Task: estimate the r²SCAN+rVV10 result for the reaction Hf(NMe2)4 → Hf(NMe2)3* + NMe2* (Hf(NMe2)4 = tetrakis(dimethylamido)hafnium) at a full inhibitor layer of aniline (bound by aniline → C6H6N* + ½ H2; 2.7 per nm²) on bare W(110) (1.48 nm² cell) (remark: the inhibitors move aside, over an unknown barrier).
Answer: Bader net atomic charge of the reacting W at the saddle point 0.35 e, Bader net atomic charge of the reacting Hf at the saddle point 2.43 e and Bader net atomic charge of the reacting N at the saddle point -1.13 e